Crystal & Space group & System & Method & Remark & Result \\
\hline
PdRu3Si2 & P-3m1 & under 3 GPa pressure & DFT-PBEsol & - & density of states N(E) averaged over approximately EF ± 0.2 eV 0.652 states/eV per atom \\
ZrIr2 & Fd-3m & - & DFT-r2SCAN & - & density of states N(E) averaged over approximately EF ± 0.2 eV 0.918 states/eV per atom \\
AsSe & Fm-3m & - & DFT-PBE & doubtful & density of states N(E) averaged over approximately EF ± 0.2 eV 0.642 states/eV per atom; average Fermi velocity 12.74 10⁵ m/s \\
Zn3SiSe & P3m1 & - & DFT-r2SCAN & - & density of states N(E) averaged over approximately EF ± 0.2 eV 0.160 states/eV per atom \\